DFT results

PBEsol on HSE06 geometries predicts that an N dangling bond (backed by two Si) (charge 0; spin moment 1 μB; 1.2 Å into the amorphous Si3N4 from the interface; nearest its centre are N at 0.0 Å, Si at 1.7 Å and Si at 1.8 Å) in a stack of model 2 of the SiO2/Si3N4 interface (remark: atoms' shifts narrowly missed their lab check; one small model of the interface) has a N 1s ΔBE due to the defect (initial state, single atom, r = 0.0 Å from the defect centre) of 0.06 eV, a Si 2p ΔBE due to the defect (initial state, single atom, r = 1.7 Å from the defect centre) of 0.03 eV, a Si 2p ΔBE due to the defect (initial state, single atom, r = 1.8 Å from the defect centre) of 0.03 eV, a N 1s ΔBE due to the defect (initial state, single atom, r = 2.4 Å from the defect centre) of 1.05 eV, a defect-induced N 1s XPS binding energy shift in the initial-state approximation, averaged over 2 atoms located 3.0 Å from the center of the defect of 0.12 eV and a N 1s ΔBE due to the defect (initial state, single atom, r = 3.1 Å from the defect centre) of 0.12 eV. PBEsol on r²SCAN geometries predicts that H on O's site (2.1 Å into the amorphous HfO2 from the electrode's outer plane; nearest its centre are H at 0.0 Å, Hf at 2.0 Å and Hf at 2.1 Å) in a stack of amorphous HfO2 and amorphous SiO2 between TiN(001) electrodes with 1.7 more O per nm² (remark: atoms' shifts narrowly missed their lab check; one small model of the interface) has a defect-induced N 1s XPS binding energy shift in the initial-state approximation, averaged over 2 atoms located 2.8 Å from the center of the defect of 0.12 eV, an O 1s ΔBE due to the defect (initial state, single atom, r = 3.1 Å from the defect centre) of 0.08 eV, a N 1s ΔBE due to the defect (initial state, single atom, r = 3.1 Å from the defect centre) of 0.08 eV, an O 1s ΔBE due to the defect (initial state, single atom, r = 3.2 Å from the defect centre) of 0.15 eV, a N 1s ΔBE due to the defect (initial state, single atom, r = 3.2 Å from the defect centre) of 0.05 eV and an O 1s ΔBE due to the defect (initial state, single atom, r = 3.3 Å from the defect centre) of 0.06 eV.